Calculated properties

When BaCuP [No. 194] is calculated with PBE, the D(E) averaged from about 0.2 eV below to about 0.2 eV above E<sub>F</sub> is 0.190 states/eV per atom. We ran vdW-DF-C09 on V<sub>2</sub>S<sub>3</sub>Se [No. 156] (on the lattice of Hf2S3Se) (remark: doubtful) and found that its D(E) averaged from about 0.2 eV below to about 0.2 eV above E<sub>F</sub> is 0.500 states/eV per atom and its spin polarisation near the Fermi level is 23.33 %. We ran PBE on Be2Cu [Fd-3m] and found that its D(E) averaged from about 0.2 eV below to about 0.2 eV above E<sub>F</sub> is 0.154 states/eV per atom. When Mg<sub>5</sub>LaY<sub>4</sub> [No. 123] is calculated with r2SCAN, the D(E) averaged from about 0.2 eV below to about 0.2 eV above E<sub>F</sub> is 1.143 states/eV per atom. We ran PBEsol on cubic magnesium stannide (at 0.5 GPa) and found that its D(E) averaged from about 0.2 eV below to about 0.2 eV above E<sub>F</sub> is 0.078 states/eV per atom. When Mo2Ir [Fm-3m] (on the lattice of Mo2Co) is calculated with PBEsol, the D(E) averaged from about 0.2 eV below to about 0.2 eV above E<sub>F</sub> is 0.830 states/eV per atom and the Fermi-surface average of v<sub>F</sub> is 4.439 10⁵ m/s. When PtNiGeSi [No. 6] is calculated with PBE, the D(E) averaged from about 0.2 eV below to about 0.2 eV above E<sub>F</sub> is 0.307 states/eV per atom. We ran TPSS on Ag<sub>4</sub>CuInSn<sub>2</sub> [No. 6] (-3% biaxial strain in the (010) plane, other dimensions held) and found that its D(E) averaged from about 0.2 eV below to about 0.2 eV above E<sub>F</sub> is 0.292 states/eV per atom.